First-principles data

rhombohedral Ba2Cu6Ga11 (R-3m) by DFT (r2SCAN) -> density ρ 7.10 g/cm3, E_coh 3.25 eV atom⁻¹, density of states at the Fermi level 0.339 per eV per atom
orthorhombic Cu4MgO3 (Pmm2) by DFT (r2SCAN) -> density ρ 6.36 g/cm3, formation energy with respect to competing phases 51 meV atom⁻¹, E_coh 4.30 eV atom⁻¹, density of states at the Fermi level 0.11 per eV per atom
Ag2ZnI4 (I-4) by DFT (r2SCAN) -> density ρ 5.21 g/cm3, formation energy with respect to competing phases -1 meV atom⁻¹, E_coh 2.23 eV atom⁻¹
FeSc2RuTe6 (Pc) by r²SCAN+rVV10 -> density ρ 6.53 g/cm3, formation energy with respect to competing phases 262 meV atom⁻¹, E_coh 4.11 eV atom⁻¹, density of states at the Fermi level 0.44 per eV per atom
trigonal YCoGaTe5 (P3m1) by r²SCAN+rVV10 -> density ρ 6.21 g/cm3, formation energy with respect to competing phases 128 meV atom⁻¹, E_coh 3.70 eV atom⁻¹, density of states at the Fermi level 0.28 per eV per atom
monoclinic PdHfO4 (P2/m) by DFT (r2SCAN) -> density ρ 8.38 g/cm3, E_coh 5.72 eV atom⁻¹
monoclinic Pt2GaSe5F (Pm) by r²SCAN+rVV10 -> density ρ 7.31 g/cm3, formation energy with respect to competing phases 63 meV atom⁻¹, E_coh 4.09 eV atom⁻¹
NiMnO2 (Pmma) by r²SCAN+U -> density ρ 6.02 g/cm3
orthorhombic Sr2BiFeO6 (Cmc21) by r²SCAN+U -> density ρ 5.45 g/cm3, formation energy with respect to competing phases 151 meV atom⁻¹
monoclinic KFe5Ti5F36 (P2/m) by r²SCAN+U -> density ρ 2.90 g/cm3, formation energy with respect to competing phases 46 meV atom⁻¹
ScSbSe2 (R-3m) by r²SCAN+rVV10 -> density ρ 5.11 g/cm3, formation energy with respect to competing phases 174 meV atom⁻¹, E_coh 4.22 eV atom⁻¹, density of states at the Fermi level 0.18 per eV per atom
triclinic Y2Pt2Te5 (P-1) by r²SCAN+rVV10 -> density ρ 7.48 g/cm3, formation energy with respect to competing phases 74 meV atom⁻¹, E_coh 4.75 eV atom⁻¹, density of states at the Fermi level 0.24 per eV per atom
triclinic Mg3WP4 (P-1) by r²SCAN+rVV10 -> density ρ 3.95 g/cm3, formation energy with respect to competing phases 119 meV atom⁻¹, E_coh 4.05 eV atom⁻¹, density of states at the Fermi level 0.02 per eV per atom
tetragonal Co2Rh4Be3Al2 (I4/mmm) by DFT (r2SCAN) -> density ρ 8.10 g/cm3, E_coh 5.22 eV atom⁻¹, density of states at the Fermi level 0.306 per eV per atom
hexagonal MnIr (P63/mmc) by DFT (r2SCAN) -> density ρ 14.82 g/cm3, E_coh 5.55 eV atom⁻¹, density of states at the Fermi level 0.625 per eV per atom
tetragonal HfGa2 (I41/amd) by DFT (r2SCAN) -> density ρ 10.24 g/cm3, E_coh 4.51 eV atom⁻¹, density of states at the Fermi level 0.293 per eV per atom
MgCoTe3 (C2/m) by r²SCAN+rVV10 -> density ρ 6.22 g/cm3, formation energy with respect to competing phases 157 meV atom⁻¹, E_coh 3.23 eV atom⁻¹, density of states at the Fermi level 0.06 per eV per atom
orthorhombic Sr5C2Te (Cmmm) by DFT (r2SCAN) -> density ρ 3.91 g/cm3, formation energy with respect to competing phases 471 meV atom⁻¹, E_coh 3.42 eV atom⁻¹, density of states at the Fermi level 0.34 per eV per atom
monoclinic TiGeO4 (P2/c) by DFT (r2SCAN) -> density ρ 5.08 g/cm3, formation energy with respect to competing phases 142 meV atom⁻¹, E_coh 5.75 eV atom⁻¹
monoclinic Si2Bi2Se (P21/m) by r²SCAN+rVV10 -> density ρ 6.67 g/cm3, formation energy with respect to competing phases 61 meV atom⁻¹, E_coh 3.58 eV atom⁻¹, density of states at the Fermi level 0.08 per eV per atom
trigonal Ta2Zn4N (P3m1) by DFT (r2SCAN) -> density ρ 10.77 g/cm3, formation energy with respect to competing phases 118 meV atom⁻¹, E_coh 4.15 eV atom⁻¹, density of states at the Fermi level 0.18 per eV per atom
triclinic Ta3SiBi2 (P1), spin-paired calculation by r²SCAN+rVV10 -> density ρ 11.82 g/cm3, E_coh 6.04 eV atom⁻¹, density of states at the Fermi level 0.478 per eV per atom
ZrSi2S6 (P21/c) by r²SCAN+D4 -> density ρ 2.70 g/cm3
triclinic Zn3MnVN4 (P1) by DFT (r2SCAN) -> density ρ 5.37 g/cm3, formation energy with respect to competing phases 128 meV atom⁻¹, E_coh 3.90 eV atom⁻¹, density of states at the Fermi level 0.28 per eV per atom